Simulation summary

Compound	Symmetry	System	Functional	Remark	Result
Rh	-	(111) film, about 11 Å thick	GGA-PBE	-	mean density of states in a window of roughly ±0.2 eV centred on E_F 1.578 states/eV per atom
SrCo₂As₂ (101)	I4/mmm	film 11.1 angstroms in thickness	GGA-PBEsol	-	mean density of states in a window of roughly ±0.2 eV centred on E_F 0.716 states/eV per atom; largest atomic spin magnetic moment 0.000 μ_B
NbSnS4	C2/m	sheet, 1 layer	GGA-PBE	-	mean density of states in a window of roughly ±0.2 eV centred on E_F 0.455 states/eV per atom
CuSnS2	P4mm	sheet, 1 layer	rev-vdW-DF2	doubtful	mean density of states in a window of roughly ±0.2 eV centred on E_F 0.264 states/eV per atom
TiNbO₄ (100)	I-4m2	film 7.8 angstroms in thickness	GGA-PBEsol	-	mean density of states in a window of roughly ±0.2 eV centred on E_F 0.186 states/eV per atom
hcp silver	-	-	DFT-LDA	-	mean density of states in a window of roughly ±0.2 eV centred on E_F 0.294 states/eV per atom; avg. Fermi velocity v_F 13.13 10⁵ m/s
HfCoNiSi₂ (100)	I-4m2	film 5.6 angstroms in thickness	GGA-PBE	-	mean density of states in a window of roughly ±0.2 eV centred on E_F 0.962 states/eV per atom; spin polarization ratio near the Fermi energy -3.59 %; largest atomic spin magnetic moment 0.164 μ_B
TiCu (11-20)	P-6m2	film 4.0 angstroms in thickness	GGA-PBEsol	-	mean density of states in a window of roughly ±0.2 eV centred on E_F 1.265 states/eV per atom